{"compound": "C12H11N3O5", "space_group": "P21", "method": "r2SCAN+rVV10 shifted to the HSE06 gap", "refractive index at 589 nm (along b)": 1.81, "refractive index at 589 nm (at 45° from c)": 1.88, "refractive index at 589 nm (at 37° from a)": 2.01}
{"compound": "C7H14N4O3", "space_group": "P-1", "method": "r2SCAN+rVV10", "electron density of states mass [m_e]": 3.4, "effective density of conduction states at 300 K [per cm³]": 1.6e+20, "distance to the next conduction band [eV]": 0.26, "hole mass [m_e]": 9.2, "hole density of states mass [m_e]": 10, "effective density of valence states at 300 K [per cm³]": 8.4e+20}
{"compound": "Fe2VO3(PO4)", "space_group": "Cm", "method": "r2SCAN+U", "effective density of valence states at 300 K [per cm³]": 2.3e+20, "distance to the next valence band of its spin [eV]": 0.32, "distance to the valence top of the other spin [eV]": 1.16}
{"compound": "CuAuSe4", "space_group": "P2/c", "method": "r²SCAN", "nearest neighbours (Se–Se) [Å]": 2.40, "nearest neighbours (Cu–Se) [Å]": 2.41, "nearest neighbours (Au–Se) [Å]": 2.51}
{"compound": "Sr2CaAl2P4", "space_group": "C2/m", "method": "r2SCAN shifted to the HSE06 gap", "refractive index at long wavelengths": 2.85, "electronic permittivity": 8.13, "refractive index at 589 nm": 3.21, "birefringence at long wavelengths": 0.153, "birefringence at 589 nm": 0.318, "onset of direct absorption at 1 per μm [eV]": 1.51}
{"compound": "Sr2Pd4ZnGa3", "space_group": "P-4m2", "method": "r²SCAN", "remark": "metallic, and in good metals electrons carry most of the heat", "bulk over shear modulus": 4.51, "longitudinal sound speed [km/s]": 3.91, "transverse sound speed [km/s]": 1.62, "mean sound speed [km/s]": 1.83, "Debye temperature [K]": 201, "minimum lattice thermal conductivity [W/(m K)]": 0.54}
{"compound": "Cr2PdAu8", "space_group": "Immm", "method": "r²SCAN", "sizes of spin moments (with spin-orbit coupling, Cr) [μB]": 3.64}
{"compound": "Ba2In2Sn", "space_group": "C2/m", "method": "r²SCAN", "interband ε2 (3 eV)": 11, "interband ε2 (5 eV)": 5.3}
{"compound": "RbPuP2S7", "space_group": "P21/c", "method": "r²SCAN", "bulk modulus [GPa]": 22}
{"compound": "CaY2ZrN4", "space_group": "P2/m", "method": "r²SCAN", "interband ε2 (0.5 eV)": 0.55, "interband ε2 (0.75 eV)": 0.41, "interband ε2 (1 eV)": 2.4, "interband ε2 (1.25 eV)": 5.6, "interband ε2 (1.5 eV)": 6.7, "interband ε2 (2 eV)": 5.7}
{"compound": "Ti3SnC2 MAX phase", "space_group": "P63/mmc", "method": "r²SCAN", "mean Bader charge (Ti) [e]": 1.60, "mean Bader charge (Sn) [e]": -0.85, "mean Bader charge (C) [e]": -1.97}
{"compound": "HfTiIn2", "space_group": "P4/mmm", "method": "r²SCAN", "unscreened plasma energy of free electrons [eV]": 3.55, "lowest plasmon [eV]": 13.68, "sunlight absorbed by an opaque piece [%]": 47, "daylight through a 10 nm film [%]": 28, "mean interband ε2 from 800 to 2500 nm": 30}
{"compound": "PtAsTe4", "space_group": "C2/m", "method": "r2SCAN+rVV10", "shear modulus [GPa]": 20.6, "Young's modulus [GPa]": 55.1, "Poisson ratio": 0.34, "density [g/cm³]": 8.25, "hydrostatic bulk modulus [GPa]": 52.3, "universal anisotropy index": 3.4}
{"compound": "AgIn4Ga", "space_group": "I4/mcm", "method": "r²SCAN", "remark": "metallic, and in good metals electrons carry most of the heat", "bulk over shear modulus": 11.7, "longitudinal sound speed [km/s]": 2.72, "transverse sound speed [km/s]": 0.75, "mean sound speed [km/s]": 0.86, "Debye temperature [K]": 89, "minimum lattice thermal conductivity [W/(m K)]": 0.29}
{"compound": "Y2NiRuGa4", "space_group": "Amm2", "method": "r²SCAN", "electrons per atom (filled shells, Ga 4s)": 1.1, "band centre from the Fermi level (filled shells, Ga 4s) [eV]": -6.65, "electrons per atom (filled shells, Ga 4p)": 2.2, "band centre from the Fermi level (filled shells, Ga 4p) [eV]": -2.90}
{"compound": "K3Yb(SO4)3", "space_group": "Cc", "method": "r²SCAN", "elastic constant (C11) [GPa]": 44.9, "elastic constant (C12) [GPa]": 20.0, "elastic constant (C13) [GPa]": 24.6, "elastic constant (C22) [GPa]": 62.3, "elastic constant (C23) [GPa]": 29.6, "elastic constant (C33) [GPa]": 63.6}